First-principles data

Calculations on single-layer NbOI2 with the NbOI2 structure (ε_halogen-bridged = -2%, other axis fixed, relaxed from a polar start) with r2SCAN+rVV10 (remark: not checked against measurements) yield a distance from 6-fold coordinated niobium to the nearest oxygen atom of 1.84 Å, a d_max(Nb–O) for 6-coordinated Nb of 2.06 Å, a distance from 6-fold coordinated niobium to the nearest iodine atom of 2.78 Å and a d_max(Nb–I) for 6-coordinated Nb of 2.88 Å.